Simulation summary

C₉H₁₁NO₃ (P1, No. 1), pressurized to 2 GPa by evGW0@r2SCAN -> calculated lowest direct band-gap energy E_dir 5.976 eV